substrate-free HfO2 film 6 cation layers thick, cut parallel to the (010) plane of the non-polar Pbcn crystal, Miller indices referred to a 4.9 × 5.7 × 5.2 Å cell, 2 H2O adsorbed per 25 Å² surface cell on each side / r2SCAN on r2SCAN+rVV10 geometries (remark: the same calculation in r2SCAN+rVV10 missed its lab check; it may have no barrier to the lower form; only metastable) / surface energy (mean of both faces, relative to the crystal and free H2O at 0 K) -0.14 J/m2 / energy change from the bare film (per H2O taken up, negative if favorable) -1.326 eV
a free-standing (111) film of 10 cation layers cut from polar orthorhombic (Pca21) Hf0.5Zr0.5O2, polar axis c, Hf and Zr in alternate planes, with 1 × (OH⁻ added on the positive face and H⁺ added on the negative face) per 45 Å² cell / r2SCAN+rVV10 (remark: not checked against measurements) / surface energy (mean of both faces, relative to the crystal and free H2O at 0 K) 1.23 J/m2 / energy relative to the bulk monoclinic (P21/c) phase and free H2O at 0 K 212.6 meV per cation / energy of the crystal that it was cut from relative to the bulk monoclinic (P21/c) phase 38.7 meV per cation / energy change from the bare film (per pair of charges put on the faces, taking up H2O, negative if favorable) -3.344 eV